With r2SCAN+rVV10, we obtain for La2Ni3IrGe4 [P4mm] a density of states within about 0.4 eV of the Fermi level of 0.632 states/eV per atom.